Calculated properties

| Formula | Symmetry | System | Functional | Remark | Formation energy [eV] |
|---|---|---|---|---|---|
| tetragonal In₅Sn₃ | P4/mmm, no. 123 | neutral vacancy on the indium sublattice (site 2 of 3), supercell size: 32 atoms, chemical potential limit: Sn-rich | GGA-PBEsol | - | 0.43 |
| tetragonal Ti₂Ir₂In | P4/mbm, no. 127 | neutral indium antisite on the iridium site, 40-atom supercell, elemental reference states | r²SCAN | - | 1.53 |
| tetragonal SrZnBi₂ | I4/mmm, no. 139 | neutral vacancy on the strontium sublattice, 32-atom supercell, elemental reference states | HSE | doubtful: it includes the strain energy of another functional's geometry | 2.98 |
| rhombohedral RbSbTe₂ | R3m, no. 160 | neutral native antimony interstitial, 28-atom supercell, elemental reference states | r²SCAN | doubtful: it includes the strain energy of another functional's geometry | 2.46 |
| hexagonal Zr₃TiWSi₃ | P6̄c2, no. 188 | neutral native zirconium interstitial, 32-atom supercell, elemental reference states | GGA-PBEsol | - | 3.67 |
| tetragonal La₂ZrPd₉ | P4/mmm, no. 123 | neutral vacancy on the lanthanum sublattice, 24-atom supercell, elemental reference states | GGA-PBEsol | - | 5.21 |
| monoclinic Ti₃MoSi₄ | Pm, no. 6 | neutral titanium antisite on the molybdenum site, 32-atom supercell, elemental reference states | rSCAN | doubtful: it includes the strain energy of another functional's geometry | -1.19 |
| monoclinic In₆Al₂N₅P₃ | Cm, no. 8 | neutral native nitrogen interstitial, 32-atom supercell, elemental reference states | r²SCAN | - | 2.50 |
| trigonal URuGa | P31m, no. 157 | neutral vacancy on the ruthenium sublattice (next to 3 Ga and 6 U), 27-atom supercell, elemental reference states | r²SCAN | doubtful: it includes the strain energy of another functional's geometry | 3.59 |
| trigonal TiSnS₃Se | P3m1, no. 156 | neutral vacancy on the sulfur sublattice (site 2 of 6), 36-atom supercell, elemental reference states | r²SCAN+D3(BJ) | - | 1.98 |
| rhombohedral SnSTe | R3m, no. 160 | neutral tin antisite on the tellurium site (3-fold site), 24-atom supercell, elemental reference states | GGA-PBEsol | - | -0.09 |
| trigonal Ba₃ScBi₂O₉ | P3̄m1, no. 164 | neutral vacancy on the bismuth sublattice, 30-atom supercell, elemental reference states | r²SCAN+rVV10 | doubtful: it includes the strain energy of another functional's geometry | 8.95 |
| Y2Au3AgGa4 | P-4m2 | neutral Au-on-Ga antisite (site 3 of 3), 30-atom cell, from the pure elements | r²SCAN+SOC | doubtful: it includes the strain energy of another functional's geometry | 0.71 |
| cubic Ba₂TiNbO₆ | Fm3̄m, no. 225 | neutral vacancy on the barium sublattice, 40-atom supercell, elemental reference states | HSE | doubtful: it includes the strain energy of another functional's geometry | 3.29 |
| Sr2Pt4Ga3Bi | C222 | neutral Ga vacancy (4-fold site), 30-atom cell, from the pure elements | GGA-PBEsol | - | 0.93 |
| trigonal Mg₂HgZn₃Te₆ | P3m1, no. 156 | neutral vacancy on the tellurium sublattice (site 3 of 6), 36-atom supercell, elemental reference states | HSE | - | 1.45 |
| tetragonal Ta₃Nb₄Fe | P4/mmm, no. 123 | neutral vacancy on the iron sublattice, 32-atom supercell, elemental reference states | r²SCAN+rVV10 | doubtful: it includes the strain energy of another functional's geometry | 2.12 |
| Zr3VC2 | P63/mmc | neutral Zr interstitial, 36-atom cell, from the pure elements | GGA-PBEsol | not the ground state | -1.27 |
| trigonal Ba₃ScFe₂O₉ | P3̄m1, no. 164 | neutral vacancy on the oxygen sublattice (next to 1 Fe), 30-atom supercell, elemental reference states | GGA-PBEsol | - | 2.07 |
| rhombohedral Pd₄GaAl₃ | R3, no. 146 | neutral gallium antisite on the palladium site (13-fold site), 32-atom supercell, elemental reference states | r²SCAN+rVV10+SOC | doubtful: it includes the strain energy of another functional's geometry | 1.54 |
| Ca3LaZn8 | P3 | neutral Ca vacancy (next to 3 Ca, 1 La and 12 Zn), 36-atom cell, from the pure elements | GGA-PBEsol | - | 1.35 |
| trigonal Zr₂Ni₄GaSb | P3̄m1, no. 164 | neutral vacancy on the gallium sublattice, 32-atom supercell, elemental reference states | MACE-MPA-0 (machine-learned potential) | - | 3.17 |
| Nb2WAlC2 | P63mc | neutral Al-on-W antisite, 48-atom cell, from the pure elements | r²SCAN+SOC | - | 0.46 |
| rhombohedral Sc₃C | R3̄m, no. 166 | neutral vacancy on the scandium sublattice (3-fold site), supercell size: 36 atoms, chemical potential limit: Sc-rich | SevenNet-0 (machine-learned potential) | - | 3.58 |